Simulation summary

## HfTiO4 in P4/mmm
r2SCAN results
volume: 10 Å³ per atom